{"compound": "ordered Hf0.5Zr0.5O2", "space_group": "Pc, monoclinic", "system": "tungsten–yttrium defect pair (W_Hf–Y_Zr), atomically ordered alloy, global-minimum geometry for each charge state q", "method": "HSE06", "remark": "not checked against measurements", "formation energy relative to the unstrained crystal at -1.5% hydrostatic volume strain, charge +1, Fermi energy at the valence band edge [meV]": 47, "formation energy relative to the unstrained crystal at +1.5% hydrostatic volume strain, charge +1, Fermi energy at the valence band edge [meV]": -73, "ΔE_form (-2% biaxial strain, (001) plane, q = +1, EF at VBM) [meV]": 79, "ΔE^f (q = +1, EF = Ev, σ ∥ [100], ε = -1%) [meV]": 51, "ΔE^f (q = +1, EF = Ev, σ ∥ [100], ε = +1%) [meV]": -64}
{"compound": "bare CoSi2(111), ending in a Si-Co-Si trilayer", "system": "surface Co atom (bonded to H and 7 Si, and to C of the adsorbate; 0.4 Å below the adsorbate-free surface's top heavy atom) beside intact adsorbed NiCp2, coverage 0.91 per nm²", "method": "PBEsol ΔSCF on r2SCAN+rVV10 geometries", "remark": "its lab check passed, but had no case like this; partly dissociated, with a bond stretched by over 18%; its calibration, in a metal, may not carry over", "BE(Co 2p3/2) relative to the Fermi edge with single-line experimental calibration [eV]": 778.51}